Formula; Symmetry; Case; Theory; Remark; Result
aqueous [Ga(HO2)(H2O)5]²⁺; -; "octahedral, singlet, ligand bound by 1 O, protonated at O; ligand, in any protonation state: peroxide"; B3LYP-D4/C-PCM with no outer waters; -; "bond distance d(O–H) for the H with the most positive atomic charge 0.974 Å; zero-point vibrational energy (ZPVE) 375.0 kJ/mol; coordination number of the Ga center 6"
cobalt disilicide; Fm-3m; self-supporting film (orientation (100), thickness 0.71 nm), 5 atomic layers, both faces Si-terminated, 300 K, current along [011]; RPBE on rescaled r2SCAN geometries; not checked against measurements; "ballistic conductance per width G/W at -0.2 eV relative to the Fermi level 9.09 G₀/nm; ballistic conductance per width G/W at -0.1 eV relative to the Fermi level 7.35 G₀/nm; ballistic conductance per width G/W at +0.1 eV relative to the Fermi level 6.28 G₀/nm; ballistic conductance per width G/W at +0.2 eV relative to the Fermi level 6.74 G₀/nm"
a-Si3N4 with 4.3 NH2/nm² and 4.3 NH/nm²; -; "reaction [CH3O3S]* + Hf(NMe2)4 → NMe2* + [CH3O3S]Hf(NMe2)3 (Hf(NMe2)4 = tetrakis(dimethylamido)hafnium) at a full inhibitor layer of methanesulfonic acid (bound by MeSO3H + NH2* → CH3SO3* + NH3; 3.4 per nm²), less one molecule per cell,, 1.16 nm² cell"; rev-vdW-DF2//r2SCAN+rVV10; "not checked against measurements; its edge-sharing tetrahedra may be unusually reactive; one patch of a glass that a learned potential made; the slab has a lower form"; energy of the adsorbed products relative to the separated reactants -1.27 eV
the reaction H2O* → OH* + H* on Mo(110) precovered with 10.7 O per nm²; -; 1.12 nm² cell; optB88-vdW//rev-vdW-DF2; "the same calculation in rev-vdW-DF2 missed its lab check on clean surfaces' barriers; the layer has a lower arrangement that the search missed; counts from the reactant's rearranged layer; any barrier to entering the layer is left out"; E_TS − E(gas-phase reactant) 0.01 eV
CH2CHC(ads) → CH2CC(ads) + H(ads) on the Ir(211) surface; -; -; harmonic transition-state theory on RPBE//rev-vdW-DF2; -; "log10 of the rate constant of the forward reaction in s⁻¹ at 200 °C 9.7; log10 of the rate constant of the forward reaction in s⁻¹ at 300 °C 10.3; log10 of the rate constant of the forward reaction in s⁻¹ at 400 °C 10.7; log10 of the backward rate constant in site⁻¹ s⁻¹ at 300 °C and unit coverages 5.9"
orthorhombic antipolar ZrO2 (space group No. 61, Pbca) containing carbon on 6.25% of its cation sites; -; stress-free, one quasi-random Zr30C2O64 cell; HSE06 on r2SCAN+rVV10 geometries; not checked against measurements; "offset of the highest occupied level from that of the polar Pca2_1 phase, aligned at the anions -0.09 eV; conduction band edge relative to that of the polar Pca21 phase, with levels aligned at the anions -0.16 eV"
Cl_O defect in a-In-Ga-O (In/Ga = 3/1); -; at an O site originally bonded to Ga at 1.89 Å, Ga at 1.98 Å, In at 2.15 Å, In at 2.45 Å, Fermi level at the conduction band minimum, against ½Cl2 and ½O2; HSE06 (relaxed in HSE06); "a learned potential made the glass; not checked against measurements; one site in one model"; energy of formation for charge state +1 2.14 eV
HfZrO4; Pc; vacancy of O next to a vacancy of O, polar orthorhombic phase, Hf and Zr in alternate (001) planes, charge -1, spin 1/2, on the O site with 2 Hf and 2 Zr at a mean 2.19 Å and the O site with 2 Hf and 2 Zr at a mean 2.19 Å, about C1 symmetry, nucleus: O with 2 Hf at 2.04 to 2.13 Å and 1 Zr at 2.16 Å, 3.22 Å from the atom with the most spin; r2SCAN on HSE06 geometries; this charge is never the stable one; "¹⁷O NQCC 1.20 MHz; integrated spin magnetization in the atom's Voronoi volume 0.027 electrons"
a-SiO2 slab with 4.1 surface OH per nm²; -; "HfCl4 adsorbed on a full inhibitor layer of tris(dimethylamino)(methyl)silane (bound by SiMe(NMe2)3 + H* → SiC5H15N2* + C2H7N; 1.4 per nm²), less one molecule per cell,, 1.45 nm² cell"; transition-state theory on optB88-vdW//r2SCAN+rVV10; "not checked against measurements; one patch of a glass that a learned potential made; the slab has a lower form; with estimated vibrations"; "Arrhenius E_des for intact molecular desorption at 250 °C 1.47 eV; log10 of the first-order rate constant for molecular desorption in s⁻¹ at 150 °C 0.6; log10 of the first-order rate constant for molecular desorption in s⁻¹ at 250 °C 3.9; log10 of the first-order rate constant for molecular desorption in s⁻¹ at 350 °C 6.2"
aqueous PO(OH)2-OPO(OH)2 + HF reaction (P–O cleavage, cluster model of phosphosilicate glass); -; 3 further explicit waters, etchant at 1 mol/L, associative path; PBE0-D3(BJ)/SMD//B3LYP-D4; this method missed its lab check; "ΔG of the reactant complex vs. separated reactants (25 °C) -30.5 kJ/mol; ΔG at 25 °C from the separated reactants to the first transition state (P–F bond formation with hydrogen transfer) 58.5 kJ/mol; ΔG for forming the first intermediate, an adduct, from the separate reactants at 25 °C 29.7 kJ/mol; G_rel of intermediate 2 (adduct, 25 °C, reference: reactants at infinite separation) 8.8 kJ/mol; G(TS3, P-O breaking + H transfer) − G(separated reactants) at 25 °C 12.2 kJ/mol; ΔG(separated reactants → product complex) at 25 °C -58.1 kJ/mol"
hydrogen transfer from adsorbed SiH3N(CH3)2 to the Si-terminated TiSi(210) surface (b < c < a setting) to form adsorbed SiH2N(CH3)2; -; -; RPBE//rev-vdW-DF2; not checked against measurements; reaction energy E_rxn, non-interacting separate adsorbates -0.18 eV
c-indium oxide; -; missing O atom, charge +1, spin 1/2, about C1 symmetry, nucleus: In with 5 O at 2.11 to 2.16 Å, 4.06 Å from the atom with the most spin; HSE06 hybrid DFT; "probably depends on the cell's size; the isotropic part lacks core polarization"; "smallest-magnitude principal value of the ¹¹⁵In hyperfine tensor 673 MHz; intermediate-magnitude principal value of the ¹¹⁵In hyperfine tensor 674 MHz; principal ¹¹⁵In hyperfine coupling constant of largest magnitude 716 MHz"
V_O defect in amorphous InGaZnO4 generated with a cooling rate of 270 K/ps; -; 168-atom sample no. 4, Fermi level at the conduction band minimum, against ½O2; HSE06 (relaxed in HSE06); "a learned potential made the glass; not checked against measurements; corrected for the glass's own relaxation"; formation energy of the most stable site plus percolation barrier for migration, charge +2 3.60 eV
free-standing (010) slab of antipolar orthorhombic (Pbca) HfO2 with 8 cation layers; -; indexed on a 10.0 × 5.2 × 5.0 Å cell, bare; r2SCAN+rVV10; not checked against measurements; "cation sublattice layer spacing L1–L2 (L1 at the surface, both faces averaged) 2.499 Å; cation sublattice layer spacing L2–L3 (L1 at the surface, both faces averaged) 2.622 Å; cation sublattice layer spacing L3–L4 (L1 at the surface, both faces averaged) 2.612 Å; cation sublattice layer spacing L4–L5 (L1 at the surface, both faces averaged) 2.608 Å"
W adatoms on a W(110) slab; -; 1.14 nm² cell; RPBE//rev-vdW-DF2; "not checked against measurements; a forced packing, past saturation"; ΔE_f per adsorbate at 15.8 nm^-2 vs. W(s), mean 0.62 eV
Li + F system (two neutral atoms in free space); -; lowest electronic state found, relative to the separate atoms; scalar-relativistic MP2; "not checked against measurements; less sure, as one determinant describes the pair poorly"; "V(r = 0.1 Å) 2223.5 eV; V(r = 0.125 Å) 1583.6 eV; V(r = 0.15 Å) 1173.3 eV"
CsCl-type ruthenium aluminide; -; Ge-on-Ru substitution; GGA-PBEsol; not checked against measurements; isotropic elastic dipole (positive for lattice expansion) 4.7 eV
the intermediate in the aqueous cleavage of the Ti-N bond of Ti(OH)3-NH2 (a cluster model of the oxidised surface of a nitride of Ti) by HF with H3O⁺; -; "3 further explicit waters, etchant at 1 mol/L, its parts already together, a path on which the metal first binds the new group; at this point: with the bond whole and a new group other than water on the metal"; ωB97M-V/SMD//B3LYP-D4; -; "Ti–N(leaving group) Wiberg bond index 0.39; intrinsic atomic orbital (IAO) charge on the Ti center 1.43 e; charge of the departing N atom in the intrinsic atomic orbital basis -0.79 e; WBI of the newly formed Ti–F bond 0.68"
outward fluorine transport at the TiSi2(111) surface (C54 phase, Si termination); -; axes a < b < c, 1.5 F atoms/nm², from its most stable site up to 2.15 Å deep to that on the surface; RPBE on rescaled rev-vdW-DF2 geometries; "not checked against measurements; the clean surface is partly reconstructed"; overall electronic energy barrier (w/o ZPVE) 0.02 eV
non-crystalline In–Ga–Zn oxide with [In]:[Ga]:[Zn] = 3:1:2; -; "O vacancy holding two H (charge +1; as two H on metals; the missing O was bonded to 2 In, 1 Ga and 1 Zn; nearest metals In at 2.1 Å, In at 2.1 Å, Ga at 2.3 Å, Zn at 2.8 Å and Ga at 3.3 Å)"; HSE06 hybrid DFT; "not checked against measurements; a learned potential made the glass"; energy with respect to the mean of the two adjacent charge states (positive means this state is never stable) 2.06 eV
gaseous FeOCl⁺; -; quintet, cation of: chlorooxoiron; r2SCAN-D4//ωB97X-D3(BJ); -; electronic energy of the septet state with respect to the quintet state 0.80 eV
CN on Pt(111); -; 1.29 nm² cell; rev-vdW-DF2; -; "surface work function at 10.9 adsorbates/nm² 9.68 eV; average Bader charge per adsorbate at a coverage of 10.9 nm⁻² -0.19 e; surface work function at 14.8 adsorbates/nm² 9.69 eV; average Bader charge per adsorbate at a coverage of 14.8 nm⁻² -0.11 e"
interfacial S at coincident Cu(111)/w-AlN(000-1) (N-terminated); -; one solute atom per 0.72 nm², matched at 13:9 surface cells, rotated by 13.9°, AlN strained by -2.2% and -2.2%; RPBE; "the same calculation in r2SCAN missed its lab check; an idealized interface, with no sites tried inside the AlN; the fracture surfaces are metastable; the conductor would break within itself first"; Rice-Wang change in work of separation per solute atom, solute on the Cu fracture surface (negative if embrittling) -1.26 eV
the reaction RhCl(CO)2* + BH2* → Rh(CO)2* + BH2Cl* on Rh(111); -; -; RPBE//rev-vdW-DF2; this method puts whole depositions too far uphill; reaction energy E_rxn, non-interacting separate adsorbates 0.17 eV